Calculated properties

Q: What does SevenNet-0 (machine-learned potential) give for NaNbO2S in P4/mmm (at 5 GPa)?
A: The mean atomic volume is 15.3 Å³ per atom.

Q: What does PET-OMat-S (machine-learned potential) give for WVF6Cl2 in Fm-3m?
A: The lowest optical phonon frequency at Γ (imaginary shown as negative) is 41.74 cm⁻¹.

Q: What does HSE03 give for a sheet of LuTaS2Se2?
A: The calculated band gap is 0.29 eV.

Q: What does PBEsol+U give for LaO6SrTaZn in F-43m?
A: The calculated band gap is 3.13 eV.

Q: What does PBEsol give for FePd3PtNi3 in P-4m2?
A: The magnetic moment is 0.75 μB/atom.

Q: What does EAM (force field) give for FeCoPd2 intermetallic in Fm-3m?
A: The mean atomic volume is 13.1 Å³ per atom.

Q: What does HSE06 give for tetragonal BaTiO3 in P4mm?
A: The calculated Eg^dir is 3.712 eV.
In experiments on it, the smallest direct gap is 3.05 eV (tetragonal, single crystal, 298 K, from k^2 extrapolation, optical absorption edge).

Q: What does PET-OMAD-S (machine-learned potential) give for BaCd4La intermetallic in F-43m (+1.5% axial strain in the [001] direction)?
A: The strain energy is 0.897 meV atom⁻¹ and the uniaxial stress (+ tensile, − compressive) is 0.723 GPa.

Task: estimate the PBE+U result for NaLi3Mn4O8 in C2/m.
Answer: magnetic moment 0.00 μB/atom

Q: What does PET-OMat-S (machine-learned potential) give for cobalt nickel silicide (CoNi4Si10) in R-3m?
A: The isotropic shear modulus μ (Hill approximation) is 44.66 GPa, the E_VRH is 121.5 GPa, the elastic stiffness constant C11 is 211.1 GPa, the elastic stiffness constant C12 is 115.7 GPa, the elastic stiffness constant C13 is 107.5 GPa and the elastic stiffness constant C33 is 218.9 GPa.

Task: estimate the PET-OMat-S (machine-learned potential) result for TiNbCu4Al2 intermetallic in P4/mmm.
Answer: elastic stiffness constant C44 83.31 GPa

Task: estimate the PBEsol result for tungsten titanium oxide (WTiO4) in Imm2.
Answer: mean atomic volume 16.0 Å³ per atom